DFT (r2SCAN) gives the Ce-Ru-Pb compound Ce2Ru2Pb in Cmmm, No. 65 a resistivity times mean free path along worst axis of 48.6 ×10⁻¹⁶ Ω m².
DFT (r2SCAN) gives Co2PdPt8 in C2/m a resistivity times mean free path along worst axis of 13.5 ×10⁻¹⁶ Ω m² and a spin polarisation of current of 7 %.
DFT (r2SCAN) gives the Fe-Rh-Pd compound Fe2Rh3Pd3 in Pmmm, No. 47 a resistivity times mean free path along worst axis of 10.6 ×10⁻¹⁶ Ω m² and a spin polarisation of current of 33 %.
DFT (r2SCAN) gives the lanthanum magnesium zinc germanide LaMgZn2Ge2 in P-3m1, No. 164 a resistivity times mean free path along worst axis of 36.4 ×10⁻¹⁶ Ω m².
DFT (r2SCAN) gives the Ba-In-Sn compound BaIn4Sn2 in P4_2/mnm, No. 136 a resistivity times mean free path along worst axis of 27.4 ×10⁻¹⁶ Ω m².
DFT (r2SCAN) predicts that the Sr-Pd-Ga compound SrPd3Ga2 in P6/mmm, No. 191 has a resistivity times mean free path along worst axis of 67.6 ×10⁻¹⁶ Ω m².
r²SCAN+rVV10 gives Ca2Bi4Sb in I4/mmm a resistivity times mean free path along worst axis of 18.6 ×10⁻¹⁶ Ω m².
DFT (r2SCAN) gives the Ta-V-Fe compound Ta4VFe3 in Pmmm, No. 47 a resistivity times mean free path along worst axis of 17.0 ×10⁻¹⁶ Ω m².
DFT (r2SCAN) predicts that the Sc-Ni-Rh compound Sc5NiRh4 in P4/mmm, No. 123 has a resistivity times mean free path along worst axis of 19.1 ×10⁻¹⁶ Ω m².
r²SCAN+rVV10 gives PdAu2Bi6 in P21/c a resistivity times mean free path along worst axis of 23.3 ×10⁻¹⁶ Ω m².
DFT (r2SCAN) predicts that the hafnium carbide Hf4C3 in R-3m, No. 166 has a resistivity times mean free path along worst axis of 36.3 ×10⁻¹⁶ Ω m².
r²SCAN+U gives SrBiMn2O6 in Cm a resistivity times mean free path along worst axis of 33.4 ×10⁻¹⁶ Ω m² and a spin polarisation of current of 100 %.